Calculated properties

Within r2SCAN (VASP, relaxed, force limit: 0.01), Ga-doped a-Ti₀.₅₀(Si,Ge)0.50/Si₀.₅Ge₀.₅ contact sample 17 (dopant on Si site 1, plane 3, coordination: 3 Ge + 1 Si) is found to have an energy of segregation from the bulk of -0.279 eV, a ΔΦ_Bn of 0.557 eV and a dopant-induced volume change of -1.54 Å^3.
In for Si in plane 3 (site 1, with 4 Si as neighbours) at a contact of amorphous Ti0.50Si0.50 on Si, wide sample 1 was studied in r2SCAN (VASP, relaxed), where its energy of segregation from the bulk equals -0.782 eV, its ΔΦ_Bn equals 0.141 eV and its dopant-induced volume change equals 8.79 Å^3.
Within r2SCAN (VASP, relaxed, force limit: 0.01), S-doped a-Ti₀.₅₀(Si,Ge)0.50/Si₀.₅Ge₀.₅ contact sample 11 (dopant on Si site 1, plane 1, coordination: 2 Ge + 2 Si) is found to have an energy of segregation from the bulk of -1.45 eV, a ΔΦ_Bn of -0.110 eV and a dopant-induced volume change of -0.525 Å^3.